When the reaction Rh(EtCp)(cod)* + O* → Rh(cyclo[CCH2CH2CHCHCH2CH2CH])(EtCp)* + OH* on Rh(100) (cod: 1,5-cyclooctadiene) is calculated with r²SCAN+rVV10//rev-vdW-DF2 (remark: this method puts whole depositions too far uphill; an adsorbed state has a lower form, perhaps behind a barrier; an adsorbate's ring lies on the surface, and has nearly left its metal), the reaction energy relative to isolated adsorbed species, without coadsorbate interactions is -2.49 eV. When vacancy-assisted Pt migration in tetragonal iridium oxide (P4₂/mnm) (on the Ir sublattice, in a pair with one Ir vacancy) is calculated with DFT (r2SCAN) (remark: a structure wasn't relaxed in its final electronic state), the Q_Bader(Pt), lowest-energy state is 1.73 e, the magnetic moment of the platinum atom in the minimum-energy configuration is 0.02 μB, the relaxation volume in the lowest-energy state is -3.2 Å³ and the closest Pt-O contact in the lowest-energy structure is 1.97 Å. We ran DFT (PBEsol) on polar o-Hf₀.₅Zr₀.₅O₂ with 12.5% of the cations replaced by Y and 3.12% of the O sites left vacant as compensation ((001) film, εxx = εyy = +2%, single SQS cell (Hf₁₄Zr₁₄Y₄O₆₂)) (remark: not checked against measurements) and found that its theoretical band-gap energy (counting any defect levels) is 3.69 eV. We ran DFT (r2SCAN) on the W_Si substitutional defect at the (103) symmetric [010]-tilt grain boundary in C11b WSi₂ (1.00 nm² per antisite atom) (remark: not checked against measurements) and found that its ΔE_seg (free surface) for an antisite atom moving from a bulk WSi₂ substitutional site to its lowest-energy site on either fracture surface, negative if bound is -2.61 eV. We ran harmonic transition-state theory on r²SCAN+rVV10//rev-vdW-DF2 on the reaction CHOH* → COH* + H* on Al-terminated D023-ZrAl3(110) (remark: the same calculation in rev-vdW-DF2 missed its lab check on barriers) and found that its log10 of the forward rate constant in s⁻¹ at 200 °C is 1.8, its log10 of the forward rate constant in s⁻¹ at 300 °C is 3.7, its log10 of the forward rate constant in s⁻¹ at 400 °C is 5.0 and its common logarithm of the rate constant of the back reaction in s⁻¹ per site, at 300 °C and unit coverages is 7.4. When Au_Si in 3C-silicon carbide (F4̄3m) (3C polytype, charge +1, spin 1, about C1 symmetry, nucleus: Au with 4 C at 2.10 to 2.12 Å, part of the defect, 2.12 Å from the atom with the most spin) is calculated with DD-PBE0 on HSE06 geometries (remark: transition-metal guests' couplings missed their lab check; the ground state is unsure; the orbital term is left out, and may be large), the A_iso(¹⁹⁷Au) is -64.3 MHz and the ¹⁹⁷Au anisotropic hyperfine coupling b (A∥ = a + 2b) is -10.4 MHz. We ran HSE06-D3(BJ)//r²SCAN+rVV10 with a ωB97M-V cluster correction on the etch step (*O)3Si(OH) + HF(g) + H2O(g) → (*O)3SiF + H2O(g) + H2O(g) (HF replacing OH, with H2O as the proton's relay) on a-SiO₂ with 2.1 OSiMe3/nm² and 2.1 OH/nm² (initial coordination shell of the reacting Si: 4 O at 1.60, 1.61, 1.62 and 1.65 Å, scissile bond 1.62 Å, supercell area 1.45 nm²) (remark: not checked against measurements; one patch of a glass that a learned potential made; one site of one small amorphous model) and found that its E(slab with both reactants co-adsorbed) − E(slab) − ΣE(isolated molecules) is -1.07 eV, its relative energy of the separated products (separated reactants = 0) is 0.00 eV, its energy change on forming the adsorbed products from the separated reactants is -1.08 eV and its ΔE_des for removal of both gas-phase products is 1.07 eV. When a silicon vacancy close to the interface between an Al₂O₃ overlayer and 4H-SiC(0001) (within the 4H-SiC layer, 4.0 Å from its C-polar (0001̄) face adjoining Al₂O₃ at interface 2, site bonded to 4 C) is calculated with TASK (remark: one site in one model; one charge is only metastable; the defect moves or rebonds away from this site; includes a wider rearrangement of the stack; involves a charge that breaks a bond of the interface's own; not converged with the cell's size; a broken-symmetry spin state; the same calculation in HSE06 missed its lab check), the (-1/-2) charge transition level above the VBM of 4H-SiC is -0.75 eV.